Simulation summary

According to r2SCAN+rVV10, HCl adsorbed on bare WC(0001), ending in W (coverage 1.14 per nm², reacted: split into Cl (on W) and H (on W), 1 Cl-H bond opened) (remark: this method missed its lab check; other products may be lower) has a reactive adsorption energy E_ads vs. gas-phase adsorbate (more negative = stronger binding) of -3.50 eV.